According to optB86b-vdW, Mg<sub>4</sub>LaIn<sub>3</sub> [P4/mmm] has an E<sub>form</sub> of -0.2 eV/atom.
According to PET-OMAD-S (machine-learned potential), Mg<sub>2</sub>Cd<sub>3</sub>S<sub>5</sub> [I-4m2] has an E<sub>form</sub> of -0.9 eV/atom.
According to PBEsol, W4CoP [P4/mcc] has an E<sub>form</sub> of -0.2 eV/atom.
According to vdW-DF-C09, MnRu4Ge3 [I4/mmm] (remark: doubtful: it includes the strain energy of another functional's geometry) has an E<sub>form</sub> of -0.2 eV/atom.
According to r²SCAN+D3(BJ), ScMo<sub>2</sub>AlIn<sub>3</sub> [Cmmm] (Cmmm chemical order, 50% hetero-pairs) (remark: doubtful: it includes the strain energy of another functional's geometry) has an E<sub>form</sub> of -0.1 eV/atom.
According to vdW-DF2, Ga<sub>2</sub>Te<sub>3</sub> [I4<sub>1</sub>md] has an E<sub>form</sub> of -0.3 eV/atom. As measured, Ga2Te3 (F-43m) has a formation enthalpy of -193 kJ/mol (298 K, calorimetry).
At the PET-OMat-S (machine-learned potential) level, Mg<sub>2</sub>Al<sub>2</sub>FeS<sub>6</sub> [C2/m] shows an E<sub>form</sub> of -1.0 eV/atom.
According to r²SCAN+D3(BJ), WSSe [P3m1] (P3m1 chemical order, 20% hetero-pairs) has an E<sub>form</sub> of -0.8 eV/atom.
At the PBEsol level, Co3Ga [Fm-3m] shows an E<sub>form</sub> of -0.1 eV/atom.
At the HSE06 level, MgHg<sub>3</sub>Te<sub>4</sub> [P-43m] shows an E<sub>form</sub> of -0.5 eV/atom.
At the r²SCAN-L level, LiCuAl<sub>2</sub>Se<sub>2</sub>S<sub>2</sub> [C2] shows an E<sub>form</sub> of -1.1 eV/atom.
At the r²SCAN level, ZrHfSnSe6 [P3m1] (remark: doubtful: it includes the strain energy of another functional's geometry) shows an E<sub>form</sub> of -1.2 eV/atom.
According to HSE06, CdGaSbSe [R3m] (remark: doubtful: it includes the strain energy of another functional's geometry) has an E<sub>form</sub> of -0.5 eV/atom.
At the LDA level, SrBa<sub>3</sub>Au<sub>4</sub> [P3m1] (remark: doubtful: it includes the strain energy of another functional's geometry) shows an E<sub>form</sub> of -0.6 eV/atom.
At the LDA level, Sr<sub>2</sub>Pt<sub>4</sub>Si<sub>3</sub> [I-4m2] (remark: doubtful: it includes the strain energy of another functional's geometry) shows an E<sub>form</sub> of -0.9 eV/atom.
According to vdW-DF3-opt1, Rb<sub>2</sub>LiAgBr<sub>2</sub>Cl<sub>2</sub> [Pmm2] (remark: doubtful: it includes the strain energy of another functional's geometry) has an E<sub>form</sub> of -1.6 eV/atom.